WC run on Rb2TaF4 [Fmmm] finished: calculated VBM–CBM gap = 0.00 eV
PBEsol run on Lu2CS [P63/mmc], on the lattice of Sc2CS finished: bulk resistivity at room temperature = 26.4 micro-ohm cm
PBEsol run on CoInSi [P21/m, No. 11], (010)-plane biaxial strain: +1% finished: mean atomic volume = 15.4 Å³/atom
r2SCAN run on Mg4SSe2Te [P-4m2, No. 115], -0.8% axial strain in the [110] direction finished: mean atomic volume = 27.0 Å³/atom
r2SCAN+rVV10 run on Sc3In2AlN6 [P-3m1, No. 164] finished: directional harmonic mean hole mass ⟨1/m_h*⟩⁻¹ = 0.650 m0
HSE12 run on CaZrIr2 [P4/mmm] finished: mean atomic volume = 18.6 Å³/atom
r2SCAN run on Li2MoOF5 [Cm, No. 8] finished: mean atomic volume = 10.5 Å³/atom
r2SCAN run on CaRhCoP2 [I-4m2, No. 119], +1.5% shear deformation between [110] and [001] finished: total magnetic moment per atom = 0.24 μB per atom
optB88-vdW run on Rh2PdSn [I4/mmm, No. 139] (remark: doubtful: it includes the strain energy of another functional's geometry) finished: heat of formation = -0.20 eV atom⁻¹
LDA run on Pd3FeCu2 [P4/mmm, No. 123] finished: heat of formation = -0.06 eV atom⁻¹
rev-vdW-DF2 run on Pd3Cd [Pm-3m, No. 221] finished: lowest optical-branch frequency at the BZ center (negative for an imaginary mode) = 129.3 cm-1
r2SCAN run on PdAu2In [P4/mmm, No. 123] finished: mean density of states in a window of roughly ±0.2 eV centred on E_F = 0.396 states/eV per atom, mean carrier speed at the Fermi energy = 7.639 10⁵ m/s